DFT results

With B2GP-PLYP-D3(BJ)//ωB97X-D3(BJ), we obtain for dissociative electron attachment to gas-phase SnH2F yielding SnHF⁻ + H (remark: not checked against measurements) a thermochemical threshold energy at 0 K of 0.31 eV.
Calculations on gaseous AlH(NMe2)2 (name: bis(dimethylamido)hydridoaluminium) with ωB97M-V without VV10//ωB97X-D3(BJ) (remark: not checked against measurements) yield a mean static electronic polarizability of 14.5 Å³.
With optB88-vdW//r2SCAN+rVV10, we obtain for the reaction Ru(C5H5)* + H2 → RuH(C5H5)* + H* (with that H on an atom that held the fragment) on hydroxylated monoclinic ZrO2(-111), with 4.5 bridging OH per nm², carrying the product of O-H* + RuCp2 → O-Ru(C5H5)* + CpH (supercell area of 1.33 nm²) (remark: not checked against measurements; a lower path may exist; the precursor's own reaction is doubtful) an activation barrier (from the adsorbed state) of 0.97 eV and a transition-state energy (relative to the separated reactants) of 0.90 eV.
With scalar-relativistic Hartree-Fock, we obtain for a pair of neutral Br and Pt atoms in vacuum (lowest-lying state found, measured from the free-atom dissociation limit) (remark: not checked against measurements; lacks spin-orbit coupling, which matters here) an interaction energy (1.8 Å apart) of 3.667 eV, an interaction energy (2 Å apart) of -0.008 eV and an interaction energy (2.2 Å apart) of -1.386 eV.